DFT results

Task: estimate the r²SCAN+D4 result for tetragonal Nb5 S2(001) in I4/mmm.
Answer: surface energy σ 0.28 J/m^2

Q: What does r2SCAN meta-GGA give for hexagonal C1 O1 Sc2(21-30) in P-6m2?
A: The surface energy σ is 1.37 J/m^2.